## GaInSeS in P$\bar{6}$m2, #187
r2SCAN+rVV10 results
volume: 25 Å³/atom